Within r²SCAN, tetragonal Rh4Sr2GeSb3 in P-4m2, #115 is found to have a modulus of the germanium nuclear quadrupole coupling e²Qq/h of 40.9 MHz and a highest pure quadrupole resonance frequency of germanium of 6.82 MHz. Within r²SCAN, tetragonal Al3Ag4MgCa2 in P-4m2, #115 is found to have a modulus of the magnesium nuclear quadrupole coupling e²Qq/h of 2.28 MHz and a highest pure quadrupole resonance frequency of magnesium of 0.684 MHz. LuHPo in P-6m2 was studied in r²SCAN, where its modulus of the hydrogen nuclear quadrupole coupling e²Qq/h equals 0.023 MHz, its highest pure quadrupole resonance frequency of hydrogen equals 0.018 MHz, its V_zz(Po) equals 22.8 ×10²¹ V/m² and its asymmetry parameter of the electric field gradient at Po equals 0.00. rhombohedral CuPt3Sr2 in R-3m, #166 was studied in r²SCAN, where its modulus of the copper nuclear quadrupole coupling e²Qq/h equals 27.8 MHz and its highest pure quadrupole resonance frequency of copper equals 13.9 MHz. Within r²SCAN, Rb2IClF6 in P1 is found to have a modulus of the chlorine nuclear quadrupole coupling e²Qq/h of 8.96 MHz and a highest pure quadrupole resonance frequency of chlorine of 4.51 MHz. Within r2SCAN+U, BaMn3(CO3)4 in R32 is found to have a modulus of the manganese nuclear quadrupole coupling e²Qq/h of 9.75 MHz and a highest pure quadrupole resonance frequency of manganese of 2.91 MHz. Within r²SCAN, K4RuO4 in I4/m is found to have a modulus of the ruthenium nuclear quadrupole coupling e²Qq/h of 7.96 MHz, a highest pure quadrupole resonance frequency of ruthenium of 2.39 MHz, a V_zz(O) of -2.19 ×10²¹ V/m², an asymmetry parameter of the electric field gradient at O of 0.75, a modulus of the oxygen nuclear quadrupole coupling e²Qq/h of 1.35 MHz and a highest pure quadrupole resonance frequency of oxygen of 0.373 MHz. Within r2SCAN+rVV10, tetragonal ThBiTe in P4/nmm, #129 is found to have a modulus of the thorium nuclear quadrupole coupling e²Qq/h of 618 MHz, a highest pure quadrupole resonance frequency of thorium of 185 MHz, a V_zz(Te) of -8.22 ×10²¹ V/m² and an asymmetry parameter of the electric field gradient at Te of 0.00. monoclinic TiInNa2S4 in P2/m, #10 was studied in r²SCAN, where its modulus of the titanium nuclear quadrupole coupling e²Qq/h equals 46.4 MHz and its highest pure quadrupole resonance frequency of titanium equals 9.94 MHz. Within r²SCAN, trigonal AlInHf4C2 in P-3m1, #164 is found to have a modulus of the aluminum nuclear quadrupole coupling e²Qq/h of 18.7 MHz and a highest pure quadrupole resonance frequency of aluminum of 5.60 MHz. Within r2SCAN+rVV10, monoclinic C6H7NO2S in Pc, #7 is found to have a modulus of the sulfur nuclear quadrupole coupling e²Qq/h of 4.84 MHz and a highest pure quadrupole resonance frequency of sulfur of 2.47 MHz. C10H8Br2Cl2CuN2 in P21/c was studied in r2SCAN+rVV10, where its modulus of the copper nuclear quadrupole coupling e²Qq/h equals 44.9 MHz, its highest pure quadrupole resonance frequency of copper equals 22.5 MHz, its V_zz(Br) equals 26.1 ×10²¹ V/m², its asymmetry parameter of the electric field gradient at Br equals 0.35, its modulus of the bromine nuclear quadrupole coupling e²Qq/h equals 195 MHz and its highest pure quadrupole resonance frequency of bromine equals 99.3 MHz. orthorhombic Ag4LaCa in Imm2, #44 was studied in r²SCAN, where its modulus of the lanthanum nuclear quadrupole coupling e²Qq/h equals 16.9 MHz and its highest pure quadrupole resonance frequency of lanthanum equals 3.58 MHz. monoclinic TiMgBaF7 in P21/c, #14 was studied in r2SCAN+U, where its modulus of the magnesium nuclear quadrupole coupling e²Qq/h equals 4.03 MHz, its highest pure quadrupole resonance frequency of magnesium equals 1.19 MHz, its V_zz(Ti) equals 6.33 ×10²¹ V/m², its asymmetry parameter of the electric field gradient at Ti equals 0.10, its modulus of the titanium nuclear quadrupole coupling e²Qq/h equals 37.8 MHz and its highest pure quadrupole resonance frequency of titanium equals 8.09 MHz. Within r²SCAN, orthorhombic Sc3OS in Cmcm, #63 is found to have a modulus of the sulfur nuclear quadrupole coupling e²Qq/h of 3.07 MHz and a highest pure quadrupole resonance frequency of sulfur of 1.54 MHz. Within r²SCAN, tetragonal Bi2Ni4Zr3Sb2 in I-42m, #121 is found to have a modulus of the bismuth nuclear quadrupole coupling e²Qq/h of 262 MHz, a highest pure quadrupole resonance frequency of bismuth of 43.0 MHz, a V_zz(Sb) of 8.02 ×10²¹ V/m², an asymmetry parameter of the electric field gradient at Sb of 0.41, a modulus of the antimony nuclear quadrupole coupling e²Qq/h of 105 MHz and a highest pure quadrupole resonance frequency of antimony of 30.6 MHz. orthorhombic VBaSi2O7 in Cmcm, #63 was studied in r2SCAN+U, where its modulus of the vanadium nuclear quadrupole coupling e²Qq/h equals 10.1 MHz, its highest pure quadrupole resonance frequency of vanadium equals 2.16 MHz, its V_zz(Si) equals 2.48 ×10²¹ V/m² and its asymmetry parameter of the electric field gradient at Si equals 0.72. orthorhombic InBiO3 in Pcca, #54 was studied in r²SCAN, where its modulus of the indium nuclear quadrupole coupling e²Qq/h equals 92.9 MHz and its highest pure quadrupole resonance frequency of indium equals 15.3 MHz. Within r²SCAN, orthorhombic Ti3HfSr4O12 in Cmmm, #65 is found to have a modulus of the hafnium nuclear quadrupole coupling e²Qq/h of 1739 MHz and a highest pure quadrupole resonance frequency of hafnium of 367 MHz. Within r²SCAN, tetragonal HgNaRb2F6 in I4/mmm, #139 is found to have a modulus of the sodium nuclear quadrupole coupling e²Qq/h of 2.68 MHz and a highest pure quadrupole resonance frequency of sodium of 1.34 MHz. tetragonal PdNiScSi3 in I4/mmm, #139 was studied in r²SCAN, where its modulus of the nickel nuclear quadrupole coupling e²Qq/h equals 12.8 MHz, its highest pure quadrupole resonance frequency of nickel equals 6.42 MHz, its V_zz(Pd) equals -1.14 ×10²¹ V/m², its asymmetry parameter of the electric field gradient at Pd equals 0.00, its modulus of the palladium nuclear quadrupole coupling e²Qq/h equals 18.2 MHz and its highest pure quadrupole resonance frequency of palladium equals 5.45 MHz. Within r2SCAN+U, Cs2NiIrO6 in P-3m1 is found to have a modulus of the nickel nuclear quadrupole coupling e²Qq/h of 11.9 MHz, a highest pure quadrupole resonance frequency of nickel of 5.95 MHz, a V_zz(O) of -9.93 ×10²¹ V/m², an asymmetry parameter of the electric field gradient at O of 0.59, a modulus of the oxygen nuclear quadrupole coupling e²Qq/h of 6.14 MHz and a highest pure quadrupole resonance frequency of oxygen of 1.74 MHz. Li2MnZrS4 in P2/m was studied in r²SCAN, where its modulus of the zirconium nuclear quadrupole coupling e²Qq/h equals 18.7 MHz and its highest pure quadrupole resonance frequency of zirconium equals 5.59 MHz. Within r²SCAN, orthorhombic GaPd8Ta2 in Immm, #71 is found to have a modulus of the gallium nuclear quadrupole coupling e²Qq/h of 21.2 MHz and a highest pure quadrupole resonance frequency of gallium of 12.1 MHz.